Simulation summary

Task: estimate the SevenNet-l3i5 (machine-learned potential) result for AsCaRh [P4₂/mmc].
Answer: average volume per atom 26.8 Å³ per atom

Task: estimate the PBE0 result for In3AlP2Sb2 [Amm2] (+2% uniaxial strain along [100], other dimensions held) (remark: doubtful: the run may have ended in a false, metastable or unconverged electronic or spin state).
Answer: calculated Eg (direct) 0.241 eV

Task: estimate the LDA result for rock-salt BaS ((111) biaxial strain, ε = +1.6%).
Answer: calculated Eg (direct) 1.960 eV
Experimentally, unstrained BaS (NaCl type, Fm-3m) has a smallest direct gap of 3.94 eV (single crystal, 2 K, direct gap at X point).

Q: What does rev-vdW-DF2 give for trigonal Bi₂Ge₂Te₅ ((0001) biaxial strain, ε = -1.6%)?
A: The orientationally averaged effective hole mass (harmonic average) is 0.092 m_0, the E(ε) − E(0) is 3.794 meV per atom and the half-trace of the in-plane stress tensor (compression negative) is -1.212 GPa.

Q: What does r2SCAN+SOC give for Au₄Hg₃ [Immm]?
A: The electronic density of states near the Fermi level (within about 0.2 eV) is 0.292 states/eV per atom.

Task: estimate the rev-vdW-DF2 result for PtZrSe3Te [Pm] (+1.5% uniaxial strain along [001]).
Answer: electronic density of states near the Fermi level (within about 0.2 eV) 0.232 states/eV per atom, E(ε) − E(0) 1.195 meV per atom and longitudinal stress in uniaxial tension (+) or compression (−) 1.098 GPa

Task: estimate the GGA-PBEsol result for As₂Ga₄NSb [R3m].
Answer: average volume per atom 21.1 Å³ per atom

Task: estimate the r²SCAN result for AgIrS₄ [P2/m].
Answer: formation energy from the elements -0.28 eV/atom